Mg2Sn3O8 (magnesium tin oxide) [P63mc]
functional: r2SCAN
magnesium phonon band centre: 308 cm-1
tin phonon band centre: 211 cm-1
oxygen phonon band centre: 460 cm-1

K6CuSi2O8 [P-1]
functional: r2SCAN
potassium phonon band centre: 134 cm-1
copper phonon band centre: 215 cm-1
silicon phonon band centre: 570 cm-1
oxygen phonon band centre: 428 cm-1

Na2TcBr6 (sodium technetium bromide) [P21/c]
functional: r2SCAN+rVV10
sodium phonon band centre: 120 cm-1
technetium phonon band centre: 181 cm-1
bromine phonon band centre: 109 cm-1

In2SiTe [I-42d]
functional: r2SCAN+rVV10
indium phonon band centre: 106 cm-1
silicon phonon band centre: 300 cm-1
tellurium phonon band centre: 103 cm-1

Nb3VS6 (niobium vanadium sulfide) [P6322]
functional: r2SCAN
⟨ωph⟩: 276 cm-1
Debye temperature from the mean phonon frequency: 529 K
largest phonon band gap: 14 cm-1
ZPVE: 51.3 meV atom⁻¹
specific heat capacity at constant volume cV (T = 298 K): 0.408 kJ/(kg K)

Zn3BeS4 (zinc beryllium sulfide) [P-43m]
functional: r2SCAN
zinc phonon band centre: 155 cm-1
beryllium phonon band centre: 454 cm-1
sulfur phonon band centre: 282 cm-1

CoSc2TiO6 (cobalt scandium titanium oxide) [R3]
functional: r2SCAN+U
cobalt phonon band centre: 196 cm-1
scandium phonon band centre: 278 cm-1
titanium phonon band centre: 321 cm-1
oxygen phonon band centre: 431 cm-1

MnTaO4 (manganese tantalum oxide) [C2/m]
functional: r2SCAN+U
manganese phonon band centre: 274 cm-1
tantalum phonon band centre: 188 cm-1
oxygen phonon band centre: 448 cm-1